Calculated properties

crystal; space group; case; theory; surface energy per unit area [J/m2]
Rh2Sr(10-10) surface; No. 194; 14.0 Å film; MACE-MPA-0 (machine-learned potential); 1.03